[LDA] GaAlS₃ [Cc] (remark: doubtful: it includes the strain energy of another functional's geometry): formation energy = -0.96 eV/atom
[MACE-MPA-0+D3(BJ) (machine-learned potential)] CeNI [P4/nmm]: formation energy = -1.82 eV/atom